Computed values

As measured, Cu2S (phase not stated) has a band gap of 1.2 eV. r²SCAN gives Cu2S (space group C2) (no spin) a calculated band gap of 0.00 eV.

r2SCAN+rVV10 gives LuLiO2 (space group I41/amd) a calculated band gap of 4.67 eV.